First-principles data

compound  space group  case  theory  remark  top zone-centre optical mode [cm⁻¹]
SnGe3Si6  No. 44  under biaxial strain of +1.5% in the (100) plane  r²SCAN  without LO-TO splitting  471